First-principles data

Compound & Symmetry & Case & Method & Remark & d$_{min}$(In-P) at the In core [angstrom] & Longest In–P bond length in the In dislocation core [angstrom] \\
\hline
InP & F-43m, No. 216 & Shockley partial of 30° character, Burgers vector 1/6⟨112⟩, line along ⟨110⟩, glide plane (111), core structure: glide set, unreconstructed, dipole array with cores 20 Å apart & r2SCAN & not checked against measurements; the cell has little or no gap, so it may not be converged & 2.48 & 2.64 \\